Computed values

molybdenum (space group Im-3m), Sc impurity | RPBE on r2SCAN geometries (remark: the same calculation in r2SCAN missed its lab check on differences between solutes) | equilibrium activation energy for diffusion by the vacancy mechanism, relative to its most stable site: 3.95 eV
Rh (space group Fm-3m), dissolved Os | PBEsol on r2SCAN geometries (remark: the same calculation in r2SCAN missed its lab check on differences between solutes) | equilibrium activation energy for diffusion by the vacancy mechanism, relative to its most stable site: 4.92 eV
rhenium (space group P6_3/mmc), Be impurity | RPBE on r2SCAN geometries (remark: the same calculation in r2SCAN missed its lab check on differences between solutes) | equilibrium activation energy for diffusion by the vacancy mechanism, relative to its most stable site: 4.42 eV
elemental silver (space group Fm-3m), Ti impurity | optB86b-vdW on r2SCAN geometries (remark: the same calculation in r2SCAN missed its lab check on differences between solutes) | equilibrium activation energy for diffusion by the vacancy mechanism, relative to its most stable site: 1.83 eV